## C₆ON₄ in P2₁/c, No. 14
r2SCAN+rVV10 results
distance to the next valence band: 0.00 eV